First-principles data

* SrNiSi₃ (I4mm, no. 107), (100) face, 10.4 Å thick film: r2SCAN surface energy 0.96 J/m2
* cristobalite-type GeO₂ (P4₁2₁2, no. 92), (101) face, 8.2 Å thick film: HSE06 ionization energy 9.77 eV
* ordered Hf₀.₇₅Ti₀.₂₅S₀.₅Se₁.₅ (C2/m, no. 12), two-dimensional crystal, 2-layer: rVV10 electron affinity 5.47 eV
* W3Mo5 (Pmm2): HSE06 bulk modulus 304 GPa
* Sr2Ga2Al (C2/m), (010) surface, 6.9 Å film: SOGGA density of states within about 0.2 eV of the Fermi level 0.566 states/eV per atom
* CdZnS2 (Cm), (010) surface, 9.8 Å film: Stillinger-Weber (force field) surface energy 1.03 J/m2
* Sr₂Pd (I4/mcm, no. 140), (101) face, 10.1 Å thick film: PBEsol density of states within about 0.2 eV of the Fermi level 0.617 states/eV per atom
* GdPd2Si2 (Fmmm): PBEsol+DMFT (remark: 4f levels left out) calculated band gap 0.00 eV
* ordered InGaS₀.₅Te₂.₅ (Cm, no. 8), (010) face, 4.2 Å thick film: PBEsol electron affinity 4.13 eV
* SrLaAsS (R3m, no. 160), (11-20) face, 6.5 Å thick film: r2SCAN electron affinity 2.87 eV
* PtNiS4 (P-1): PBEsol+DMFT calculated band gap 0.00 eV
* SrPtGe₃ (I4mm, no. 107), (100) face, 9.0 Å thick film: rVV10 (remark: doubtful: it includes the strain energy of another functional's geometry) surface energy 0.76 J/m2
* Hf₂NbC₃ (P-3m1, no. 164), Ti at the Hf position (TiHf), substituted fraction x = 1/8: r2SCAN+rVV10 (remark: doubtful: it includes the strain energy of another functional's geometry) substitution energy 0.48 eV
* CaYS₂, (110) surface slab, around 11 Å thick, {100} surface in the parent cubic setting, substitutional Ba on the outermost Ca sites: SOGGA density of states within about 0.2 eV of the Fermi level 0.553 states/eV per atom
* ZrFe₄Si₂ (P4₂/mnm, no. 136): HSE06 density of states within about 0.4 eV of the Fermi level 0.368 states/eV per atom, spin polarisation near the Fermi level -21.86 %, largest spin moment on one atom 2.938 μB
* ordered In₀.₆₂₅Ga₀.₃₇₅Se (Pm, no. 6), I at the Se position (ISe) (site 8 of 8), substituted fraction x = 1/16: r2SCAN+D3(BJ) substitution energy 1.32 eV
* ordered YAuSi₀.₂₅Ge₀.₇₅ (Cm, no. 8): PET-OMAD-S (machine-learned potential) shear modulus (Hill average) 47.91 GPa, Young's modulus (Hill average) 123.8 GPa, highest zone-centre vibration of the computed cell 311.7 cm⁻¹, energy of mixing from YAuSi and YAuGe in the P63mc structure 1.391 meV/atom, Poisson's ratio (Hill average) 0.292, longitudinal speed of sound in a polycrystal 4.133 km/s
* Ga3AlN2P2 (Amm2), Pb substituting for Al, 1 in 4: HSE06 (remark: doubtful: the moment doesn't fit the electron count, so bands are partly filled on this k-mesh) calculated gap between filled and empty levels 0.000 eV, net spin moment of the cell 0.750 μB, largest spin moment on one atom 0.152 μB
* BaPd2Sb2 (P4/nmm), (100) surface, 9.4 Å film: r2SCAN density of states within about 0.2 eV of the Fermi level 0.505 states/eV per atom
* La₆RhZn₂ (P-62m, no. 189), neutral Zn vacancy (VZn), 27 atoms/cell: r2SCAN density of states within about 0.4 eV of the Fermi level 1.203 states/eV per atom
* InBi (Pmmn, no. 59), (010) face, 8.5 Å thick film: HSE06 calculated band gap 0.00 eV
* ScTiPd6 (P4/mmm): r2SCAN (remark: doubtful) density of states within about 0.4 eV of the Fermi level 0.525 states/eV per atom
* Sc₄Ni₂GaGe₄ (C2/m, no. 12), (110) face, 11.4 Å thick film: HSE12s density of states within about 0.2 eV of the Fermi level 0.400 states/eV per atom
* ordered Mg₀.₂₅Cd₀.₇₅Se₀.₂₅S₀.₂₅Te₀.₅ (Cm, no. 8): LDA calculated band gap 0.61 eV